DFT-PBEsol gives a Fe-on-Si substitution in nickel monosilicide (NiSi) (Pnma) (remark: not checked against measurements) a formation energy relative to that of Fe's most stable site (extreme Ni-rich limit, where a native defect costs no energy) of 0.63 eV, a formation energy relative to that of Fe's most stable site (extreme Si-rich limit, where a native defect costs no energy) of 4.75 eV and a formation energy relative to that of Fe's most stable site (chemical potentials midway between their two extremes) of 2.69 eV.